Crystal  Space group  System  Theory  Remark  Result
Sc3InGa2N6  Pm  P substituting for N (next to 3 Ga and 3 Sc), 1 in 12  WC  -  calculated largest energy gap near the Fermi level 0.614 eV; calculated HOMO-LUMO energy gap ΔEHL 0.614 eV
MgTiO3  P-1  (100) surface, 15.1 Å film  rigid-ion Morse (force field)  -  γ_surf 0.79 J m-2
NaLi4NBr2  R-3m  -  r²SCAN  -  lattice parameter a 3.821 Å; c 31.36 Å
Mo₃VN₄  #187  -  PBEsol  -  electronic density of states near the Fermi level (within about 0.4 eV) 0.509 states/eV per atom; E_mix (ref. MoN and VN, both P6̄m2) -11.89 meV atom⁻¹
Mg2GeSiO6  P21/c  neutral Si-on-Mg antisite, 40-atom cell  DD-RSH-CAM  -  calculated largest energy gap near the Fermi level 4.295 eV; calculated HOMO-LUMO energy gap ΔEHL 3.548 eV
Ag2Zn2TeO6  C2/m  -  MACE-MPA-0 (machine-learned potential)  -  volume 14.9 A^3/atom
InAl4Sb5  I-4m2  neutral Al-on-Sb antisite (site 3 of 3), 30-atom cell  SOGGA  -  calculated largest energy gap near the Fermi level 0.731 eV; calculated HOMO-LUMO energy gap ΔEHL 0.000 eV
Hf₃Si₂  #127  neutral Hf vacancy (V_Hf) (6-fold site), 30-atom cell, Hf-rich growth conditions  HSE06  doubtful: it includes the strain energy of another functional's geometry  formation enthalpy 4.27 eV